Calculated properties

When tetragonal ScAgGe₂ (P4/mmm) is calculated with r²SCAN, the electrons per atom (filled shells, Ge 4p) is 2.9 and the band centre from the Fermi level (filled shells, Ge 4p) is -3.36 eV. When Mg2In6Sn (C2/m) is calculated with r²SCAN, the electrons per atom (filled shells, Sn 5p) is 3.0 and the band centre from the Fermi level (filled shells, Sn 5p) is -2.64 eV.